In4GaAsSb4 (Imm2, No. 44), (001) plane strained biaxially by +1.6% | SOGGA | mean in-plane stress, positive in tension: 0.934 GPa
B2 rhodium aluminide, (001) plane strained biaxially by -1.5% | r2SCAN (remark: doubtful) | mean in-plane stress, positive in tension: -5.110 GPa
MgCdZn4O6 (P3, No. 143), +3% (0001) biaxial strain, out-of-plane dimension fixed | r2SCAN | mean in-plane stress, positive in tension: 8.326 GPa
quaternary Heusler CrFeCoGe (F-43m), -0.8% biaxial strain in the (001) plane | r2SCAN+rVV10 | mean in-plane stress, positive in tension: -1.109 GPa